HSE06 gives Te₈O₁₇F₁₅ [P1̄] a ΔEf of -1.3 eV atom⁻¹.
LDA predicts that PtSe [R3̄m] has a ΔEf of -0.3 eV atom⁻¹.
r2SCAN predicts that BaNb2Ni [Amm2] has a ΔEf of -0.1 eV atom⁻¹.
r2SCAN+rVV10 predicts that Pt₉SiP₂₀ [P2₁/c] has a ΔEf of -0.7 eV atom⁻¹.
r2SCAN+rVV10 gives GaNbWS₅ [P6₃mc] a ΔEf of -0.8 eV atom⁻¹.
r2SCAN gives Ta4Pt5Ge5 [P212121] a ΔEf of -0.4 eV atom⁻¹.
r2SCAN gives Nd₂EuVSe₆ [Pnnm] a ΔEf of -1.8 eV atom⁻¹.
r2SCAN+rVV10 predicts that HgBeSe₂ [P4₁2₁2] has a ΔEf of -0.5 eV atom⁻¹.
r2SCAN gives HfPtAl [F4̄3m] a ΔEf of -1.0 eV atom⁻¹.
Measurements on LiCl (Fm-3m) find a formation enthalpy of -408.27 kJ/mol, or -2.1157 eV/atom (powder, 298.15 K, solution calorimetry). r2SCAN predicts that LiCl [P6₃/mmc] has a ΔEf of -2.1 eV atom⁻¹.
r2SCAN+rVV10 predicts that Ta₂O₅(CO₂) [P2₁/c] has a ΔEf of -2.6 eV atom⁻¹.
HSE06 predicts that Ca₂Fe₂TaN₅ [C2] has a ΔEf of -0.8 eV atom⁻¹.
r2SCAN gives LuAl₃O₆ [P2₁2₁2₁] a ΔEf of -3.4 eV atom⁻¹.
r2SCAN+U predicts that SrNi₂O₄ [P2₁/m] has a ΔEf of -1.7 eV atom⁻¹.
r2SCAN gives Sc₂CrFe₃ [P6₃/mmc] a ΔEf of 0.0 eV atom⁻¹.
r2SCAN+U predicts that Mn₂MoTc₂F₁₅ [Cc] has a ΔEf of -2.7 eV atom⁻¹.
PBEsol predicts that FeAl₂B₂ [P4/mbm] has a ΔEf of -0.2 eV atom⁻¹.
r2SCAN predicts that BaZnW₂Te₆ [C2/m] has a ΔEf of -0.5 eV atom⁻¹.
r2SCAN predicts that ScZr₃N₅ [P1̄] has a ΔEf of -1.9 eV atom⁻¹.
r2SCAN gives Fe₂W₂O₉ [R3̄c] a ΔEf of -2.0 eV atom⁻¹.
r2SCAN+rVV10 gives MgPdBi₂ [Pm] a ΔEf of -0.3 eV atom⁻¹.
As measured, InSb (F-43m) has a formation enthalpy of -7.44 kcal/mol (298 K). r2SCAN+rVV10 gives rock-salt InSb [Fm-3m] (no spin) a ΔEf of -0.1 eV atom⁻¹.
r2SCAN+rVV10 gives NbCrP₃ [Cm] a ΔEf of -0.6 eV atom⁻¹.
r2SCAN gives Co₂Si₃ [Pcca] a ΔEf of -0.2 eV atom⁻¹.